Compound	Symmetry	Functional	Computed least direct gap [eV]
Ag$_{3}$Au$_{2}$In$_{5}$Se$_{10}$	No. 1	DFT-HSE06	1.47
Ag2WSe4	I-42m	DFT-HSE06	1.94